| Compound | Space group | Case | Method | Remark | Result |
|---|---|---|---|---|---|
| amorphous InGaZnO4 of low density (4.75 g/cm³) | - | O atom (neighbours Ga at 1.92 Å (which has 4 O), In at 2.19 Å (5 O), In at 2.23 Å (5 O), Zn at 2.23 Å (4 O); 3.85 Å from the defect) at an O vacancy (charge 0; the missing O was bonded to 2 Ga and 1 Zn; nearest metals Ga at 2.1 Å, Ga at 2.4 Å, Zn at 2.6 Å, In at 3.6 Å and In at 3.6 Å), 1 eV broadening, energy scale calibrated to ZnO's measured peak | LAK with a full core hole on r2SCAN geometries | such values missed their lab check; a learned potential made the glass | onset of the O K-edge absorption (where the cross-section reaches 0.25 Mb) 531.62 eV; centroid of the O K-edge absorption (over 528 to 548 eV) 538.28 eV; peak energy of the O K-edge absorption (1st of 4 peaks) 534.0 eV; peak energy of the O K-edge absorption (2nd of 4 peaks) 537.2 eV; peak energy of the O K-edge absorption (3rd of 4 peaks) 538.9 eV; peak energy of the O K-edge absorption (4th of 4 peaks) 545.6 eV |
| BaF2 | Fm-3m | mode I cleavage on (111), C1 (fluorite) structure, split across an interplanar gap of 1.79 Å, exposing fluorine on each side | PBEsol on rescaled r2SCAN geometries | not checked against measurements | relaxed work of separation (both faces together, in the 1×1 cell) 0.612 J/m²; rigid work of separation (both faces together, unrelaxed) 0.637 J/m²; peak traction (in rigid separation, estimated at r2SCAN's peak opening) 5.56 GPa |
| fluorinated α-Al2O3(0001), with 15.3 F per nm² | - | ligand transfer F* + NbCl5 → Cl* + NbFCl4, which hands Cl to a top Al atom (originally bonded to 3 O and 3 F), 1.37 nm² cell | r2SCAN+rVV10 | the saddle covers only part of the step | Bader charge of the reacting F atom at the transition state -0.89 e; Bader charge of the reacting Nb atom at the transition state 2.42 e; Bader charge of the reacting Cl atom at the transition state -0.73 e |
| reaction NbI5* + SiCl3* → NbI4* + SiCl3I* on the Si-terminated NbSi2(10-12) surface | - | - | RPBE//rev-vdW-DF2 | this method puts whole depositions too far uphill; the surface itself rearranges | reaction energy (each species adsorbed separately) -0.29 eV |
| gaseous Ag(O2CH) | - | name: (formato)silver | ωB97M-V//ωB97X-D3(BJ) | - | Ag 5s share of the extra electron's orbital in the relaxed anion 78 %; O 2p share of the extra electron's orbital in the relaxed anion 6 %; share of the extra electron's orbital in the relaxed anion that lies outside the free atoms' occupied shells 13 %; root-mean-square radius of the extra electron's orbital in the relaxed anion 2.3 Å |
| H-passivated Si(001)-(2×1) with +3.0% biaxial in-plane strain | - | reaction Si3H8(g) + H* → SiH3* + Si2H6(g) (exchange with a surface group; the molecule's Si atom gives one of its own H atoms to the leaving group, and takes the surface's) at a surface Si atom, in-plane supercell area 2.51 nm² | transition-state theory on HSE06-D3(BJ)//r2SCAN+rVV10 | not checked against measurements | log10 of the rate constant of crossing the barrier in s⁻¹ (from the adsorbed state, 800 °C) 4.0; log10 of the rate constant of crossing the barrier in s⁻¹ (from the adsorbed state, 1000 °C) 5.4 |
| bare m-HfO2(001) surface | - | ordered monolayer of the sulfonic acid C12H26O3S (R-SO3H → RSO3* + H*, R = dodecyl, H* on a surface anion), 3.79 molecules/nm², 1 per cell | BEEF-vdW on rev-vdW-DF2 geometries | not checked against measurements | reaction energy per molecule (from the uncoated surface and the gas, negative if favourable) -2.94 eV |
| α-SnO | P4/nmm | interstitial H complexed with Y on the Sn site (H_i–Y_Sn), charge 0, C4v symmetry, local vibrational mode: the 2nd highest of 2, a bend or wag of H across its bond to Y, 2-fold degenerate | r²SCAN | - | share of the mode's kinetic energy (on the defect's H) 0.72 |
| monoclinic β-Ga2O3 (C2/m) with 4.17% of the Ga atoms replaced by In (1.6×10²¹ cm⁻³) | - | ordered neutral dopants, site CN = 6 (O neighbors), undoped-host lattice (r2SCAN), site sym. m, w/o SOC | TASK on r2SCAN geometries | the same calculation in HSE06 missed its lab check | calculated change in the band gap on doping (between the host-like band edges) 0.026 eV |
| gaseous NH3 | - | 10 Pa in 100 Pa N2 | unimolecular rate theory on ωB97M(2)//PBE0-D3(BJ) | the same calculation in ωB97M-V missed its lab check on main-group rates | log10 of an upper bound on the total one-step unimolecular decomposition rate in s⁻¹ (100 °C) -51.6; log10 of an upper bound on the total one-step unimolecular decomposition rate in s⁻¹ (200 °C) -38.4; log10 of an upper bound on the total one-step unimolecular decomposition rate in s⁻¹ (300 °C) -29.8; log10 of an upper bound on the total one-step unimolecular decomposition rate in s⁻¹ (400 °C) -23.8 |
| splitting of CCHC(O)CHCCHC* into co-products CCHCCHCO* and CHC* on the (0001) face of ruthenium | - | - | rev-vdW-DF2 | - | C-C distance in the transition state (breaking bond) 2.10 Å; magnitude of the transition state's imaginary frequency (rigid slab) 341 cm-1; net Bader charge on the adsorbate in the transition state -1.80 e; zero-point correction to the forward barrier -0.10 eV |
| substitutional Al on the Ti site 1.3 Å below the Si-terminated C49-TiSi2(021) surface | - | axes a < c < b, Al relaxes off the site | rev-vdW-DF2 | the real surface would probably be partly covered by its own adatoms | height of Al above the clean surface's top atoms -0.20 Å; displacement of Al from the lattice site 1.11 Å; distance from Al to the nearest Si 2.54 Å; distance from Al to the nearest Ti 3.10 Å; Bader charge of Al 1.30 e; largest displacement of a host atom 0.33 Å |
| Ir(111)-(2×2)-O (θ = 1/4, fcc sites) | - | C atom (bonded to H, 2 C and Ir, and to Ir of the surface) of intact adsorbed (1,3-cyclohexadiene)(methylcyclopentadienyl)iridium, coverage 0.98 × 10¹⁴ cm⁻² | r2SCAN+rVV10 | - | bond length C-H 1.24 Å; bond length C-C 1.48 Å; bond length C-Ir 2.21 Å; bond length C-Ir (to the surface) 2.11 Å; height above the adsorbate-free surface's top heavy atom 1.0 Å |
| an O vacancy with added N near the interface of amorphous SiO2 on amorphous InGaZnO4 | - | 6.4 Å into the amorphous InGaZnO4 from interface 1 | HSE | one site in one model; shallow levels aren't counted; includes a wider rearrangement of the stack | stable charge with the Fermi level at the VBM of amorphous InGaZnO4 4 e; stable charge with the Fermi level at the CBM of amorphous InGaZnO4 -1 e |
| O vacancy near the interface of HfO2/SiO2 on Si(001) | - | 2.1 Å into the amorphous SiO2 from interface 3, the second interface of SiO2 with HfO2, total charge 0, reaction: Si-Si + H2 → Si-H + H-Si | r2SCAN+rVV10 | one path at one site in one model; not checked against measurements | forward barrier 1.55 eV; reverse barrier 3.35 eV; reaction energy (final less initial state) -1.80 eV |
| adsorbate-free TiN(100) | - | reaction MoF6 → MoF5* + F* (dissociative adsorption), in-plane supercell area 1.16 nm² | r2SCAN+rVV10 | not checked against measurements; its electronic state is in doubt; the path was followed in a higher electronic state | reaction energy (from the separated reactants to the product) -7.08 eV |
| AlSb | F-43m | Cl on Sb's site | DD-RSH-CAM | - | distance from the Cl atom to its nearest neighbour, Al (charge +2) 2.42 Å; displacement of the Cl atom from the lattice site (charge +2) 0.41 Å; distance from the Cl atom to its nearest neighbour, Al (charge 0) 2.39 Å; displacement of the Cl atom from the lattice site (charge 0) 1.10 Å; distance from the Cl atom to its nearest neighbour, Al (charge -2) 2.17 Å; displacement of the Cl atom from the lattice site (charge -2) 1.49 Å |
| Co | P63/mmc | cleavage through a sheet of Pd on Co sites in the (0001) plane, 4.78 Pd per nm² or 1 per 4 primitive cells of the plane, neutral cell, cut between atomic planes 1.98 Å apart | GGA-PBEsol | - | rigid separation energy (at a rigid opening of 2.2 Å) 4.418 J/m²; rigid separation energy (rigidly separated, far apart) 4.734 J/m² |
| CH3CH* → CH2CH* + H* on the Al-terminated RuAl(100) surface | - | - | harmonic transition-state theory on rev-vdW-DF2 | this method missed its lab check on barriers | log10 of the forward rate constant in s⁻¹ (200 °C) 4.8; log10 of the forward rate constant in s⁻¹ (300 °C) 6.2; log10 of the forward rate constant in s⁻¹ (400 °C) 7.2; log10 of the backward rate constant in s⁻¹ (300 °C, per site at unit coverages) 6.1 |
| non-crystalline In-Ga oxide of metal composition In:Ga = 2:1 | - | hydroxyl's O at interstitial H (charge -1; with two electrons trapped on metals) | HSE06 ΔSCF on r2SCAN geometries | a learned potential made the glass; some sites may ionize in a larger cell; some sites aren't minima in HSE06; some sites include a lasting rearrangement of the glass; most sites are probably less stable than at charge +1 | scatter (1σ) of the core-level O 1s binding-energy shift (over 8 sites) 0.76 eV |
| amorphous In-Ga-Zn oxide (In:Ga:Zn = 4:2:3) | - | O atom (bonded to 2 In, 1 Ga and 1 Zn at 1.90 to 2.37 Å), defect-free, quenched sample 3 | HSE06 on r2SCAN geometries | such values missed their lab check; a learned potential made the glass | quadrupole coupling C_Q of ¹⁷O 2.30 MHz |
| process e⁻ + Mo(CO)(PH3) → Mo(PH3)⁻ + CO (DEA, gas phase) | - | - | r2SCAN-D4//ωB97X-D3(BJ) | not checked against measurements; a ground state's spin is unsure; the neutral has a lower form | thermochemical threshold energy at 0 K 1.38 eV |
| NiSi2 | Fm-3m | substrate-free layer, 0.62 nm thick, parallel to the (111) plane, 6 atomic planes, both surfaces ending in Si 0.78 Å above the adjacent Ni plane as cut, ordered F overlayer adsorbed on the upper surface at a coverage of 8 atoms nm⁻² | r²SCAN | not checked against measurements | adsorption energy per F atom (against ½ F2, negative if bound, without zero-point energy) -4.15 eV |
| gas-phase ligand exchange CoCp2 + AlH3 → CoHCp + AlH2Cp | - | - | ωB97M-V//ωB97X-D3(BJ) | not checked against measurements; one step's saddle wasn't found in DFT | transition-state enthalpy at 298 K (relative to the separated reactants, doublet path, step 1 of 2) 27.4 kJ/mol |